First-principles data

β-N4Si3, Tc_{Si}, charge 0, spin 1/2, about Cs symmetry, nucleus: Si with 4 N at 1.71 to 1.75 Å, 3.01 Å from the atom with the most spin, mean of 2 alike by HSE06 hybrid DFT (remark: the isotropic part lacks core polarization) → isotropic part of the ²⁹Si hyperfine tensor 1.87 MHz, ²⁹Si dipolar hyperfine coupling T (A∥ = a_iso + 2T) -0.67 MHz
3C-SiC (F-43m), Al on Si's site next to Al on Si's site, 3C polytype, charge -1, spin 1/2, about C2v symmetry, nucleus: Si with 4 C at 1.85 to 1.89 Å, 3.57 Å from the atom with the most spin, mean of 4 alike by PBEsol on HSE06 geometries (remark: the isotropic part lacks core polarization) → isotropic part of the ²⁹Si hyperfine tensor 5.77 MHz, ²⁹Si dipolar hyperfine coupling T (A∥ = a_iso + 2T) -0.20 MHz
N2OSi2 (No. 36), vanadium dopant on a silicon site, charge -1, spin 1, about C1 symmetry, nucleus: Si with 1 O at 1.64 Å and 3 N at 1.67 to 1.74 Å, 3.2 Å from the atom with the most spin by r²SCAN on HSE06 geometries (remark: the isotropic part lacks core polarization) → isotropic part of the ²⁹Si hyperfine tensor -13.5 MHz, ²⁹Si dipolar hyperfine coupling T (A∥ = a_iso + 2T) -0.81 MHz
diamond cubic Si (Fd-3m), Bi on Si's site next to Te on Si's site, charge 0, spin 1/2, about C3v symmetry, nucleus: Si with 4 Si at 2.36 Å, 4.48 Å from the atom with the most spin, mean of 3 alike, the lower in isotropic coupling's size of 2 such by HSE06 hybrid DFT (remark: probably depends on the cell's size; the isotropic part lacks core polarization) → isotropic part of the ²⁹Si hyperfine tensor -13.9 MHz, ²⁹Si dipolar hyperfine coupling T (A∥ = a_iso + 2T) -0.12 MHz
zinc-blende Si0.5Ge0.5 (No. 216), P_{Ge}-O_{i} associate, an ordered alloy, charge 0, spin 1/2, about Cs symmetry, nucleus: Si with 1 P at 2.31 Å and 3 Ge at 2.39 to 2.41 Å, 2.31 Å from the atom with the most spin by PBEsol on HSE06 geometries (remark: this charge is never the stable one; probably depends on the cell's size; sensitive to the k-mesh; the isotropic part lacks core polarization) → isotropic part of the ²⁹Si hyperfine tensor -17.8 MHz, ²⁹Si dipolar hyperfine coupling T (A∥ = a_iso + 2T) -2.50 MHz
alpha-quartz SiO2 (P3221), Os on Si's site, charge +2, spin 1, about C2 symmetry, nucleus: Si with 4 O at 1.58 to 1.74 Å, 3.25 Å from the atom with the most spin, mean of 2 alike by r²SCAN on HSE06 geometries (remark: the ground state is unsure; the isotropic part lacks core polarization) → isotropic part of the ²⁹Si hyperfine tensor -6.29 MHz, ²⁹Si dipolar hyperfine coupling T (A∥ = a_iso + 2T) -1.08 MHz